Q: What does r²SCAN+D3(BJ) give for the (1 0 0) face of monoclinic SrCa$_2$Cu$_9$ (space group C2/m, No. 12) (4.2-Å-thick slab)?
A: The work function is 3.19 eV.

Task: estimate the DFT-PBEsol result for the (0001) face of trigonal SnTe$_2$ (tin ditelluride) (space group P$\bar{3}$m1, No. 164) (11.3-Å-thick slab).
Answer: work function 4.91 eV

Q: What does DFT (LDA) give for the (1 1 0) face of tetragonal HfCu$_4$Zn$_4$ (space group I4/mmm, No. 139) (11.9-Å-thick slab)?
A: The work function is 4.73 eV.

Q: What does DFT (r2SCAN) give for a (110) thin film of Cs$_2$TcBr$_6$ (about 11 Å thick, orientation given in the ordered crystal's axes, with chlorine in place of the outermost bromine)?
A: The work function is 5.46 eV.

Q: What does DFT (r2SCAN) give for the (0 1 0) face of orthorhombic ordered TiNiGe$_{0.5}$Si$_{0.5}$ (space group Pmc2$_1$, No. 26) (14.0-Å-thick slab)?
A: The work function is 3.92 eV.

Q: What does DFT (LDA) give for the (1 0 1) face of tetragonal IrNi$_5$Zn$_4$ (space group P4/mmm, No. 123) (5.2-Å-thick slab) (remark: doubtful: the cells may differ in a second way, such as a distortion that only some of them made, so their differences needn't come from the stated change)?
A: The work function is 4.27 eV.

Q: What does BLYP give for the (11$\bar{2}$0) face of rhombohedral AlSnS$_2$ (space group R$\bar{3}$m, No. 166) (5.2-Å-thick slab)?
A: The work function is 4.84 eV.

Task: estimate the r²SCAN+D3(BJ)-ATM result for the (1 0 1) face of tetragonal TiRu$_5$Si$_4$ (space group P4/mmm, No. 123) (11.5-Å-thick slab).
Answer: work function 4.31 eV

Task: estimate the hybrid DFT (HSE06) result for the (11$\bar{2}$0) face of rhombohedral NiCu$_4$Al$_2$ (space group R3m, No. 160) (6.6-Å-thick slab).
Answer: work function 4.33 eV

Q: What does DFT-PBEsol give for the (001) surface of Ba2Au (space group Fd-3m) (9.9 Å film)?
A: The work function is 2.49 eV.

Q: What does DFT (r2SCAN) give for the (0 0 1) face of orthorhombic MgB$_4$ (magnesium tetraboride) (space group Pnma, No. 62) (14.8-Å-thick slab)?
A: The work function is 3.62 eV.

Q: What does SG4 give for the (001) surface of La5Pt2 (space group C2/c) (7.2 Å film)?
A: The work function is 2.81 eV.

Task: estimate the hybrid DFT (HSE06) result for the (001) surface of Ni3Si4 (space group C2/m) (4.5 Å film).
Answer: work function 4.49 eV

Task: estimate the hybrid DFT (HSE06) result for the (10$\bar{1}$0) face of hexagonal Sc$_3$RhAl$_3$Sn$_2$ (space group P$\bar{6}$2m, No. 189) (18.0-Å-thick slab).
Answer: work function 3.79 eV

Task: estimate the v2-sregTM result for the (10-10) surface of Ta2Ni3Al (space group P63/mmc) (12.6 Å film).
Answer: work function 4.44 eV

Q: What does optB88-vdW give for the (1 0 0) face of tetragonal Sc$_3$GeN (space group P4/mbm, No. 127) (12.2-Å-thick slab)?
A: The work function is 2.80 eV.

Task: estimate the hybrid DFT (HSE06) result for the (1 0 0) face of tetragonal MgHfBi (space group P4/nmm, No. 129) (10.8-Å-thick slab).
Answer: work function 3.97 eV

Task: estimate the BLYP result for the (010) surface of MgCdTe2 (space group C2/m) (10.5 Å film).
Answer: work function 4.54 eV

Task: estimate the BLYP result for the (1 1 0) face of tetragonal Hf$_2$RuRh (space group P4/mmm, No. 123) (4.5-Å-thick slab).
Answer: work function 3.34 eV

Q: What does DFT (LDA) give for the (1 1 0) face of tetragonal HfZr$_2$Ag (space group P4/mmm, No. 123) (8.9-Å-thick slab)?
A: The work function is 3.37 eV.

Task: estimate the DFT (LDA) result for the (0 1 0) face of monoclinic PtPdSi$_2$ (space group P2$_1$/m, No. 11) (7.1-Å-thick slab).
Answer: work function 5.04 eV

Task: estimate the HSE03 result for the (1 1 0) face of tetragonal ordered Zr$_{0.8}$Ti$_{0.2}$N (space group I4/m, No. 87) (15.1-Å-thick slab).
Answer: work function 2.18 eV

Task: estimate the DFT (r2SCAN) result for the (1 0 0) face of orthorhombic VFePt$_2$ (space group Pmmn, No. 59) (6.4-Å-thick slab) (remark: doubtful).
Answer: work function 4.86 eV

Q: What does DFT-PBEsol give for a (110) thin film of Ag$_3$Cu (~8 Å slab cut parallel to {100} of the cubic parent structure, with Au occupying the outermost Ag sites)?
A: The work function is 4.93 eV.